First-principles data

Ca2InSn (#225) was studied in r2SCAN meta-GGA, where its real relative permittivity (n² − k²) at 633 nm equals -9.1 and its imaginary permittivity ε″ at 633 nm equals 10. Within r²SCAN+rVV10, Nb2VSe6 (#2) is found to have a ΔHf of -0.93 eV atom⁻¹.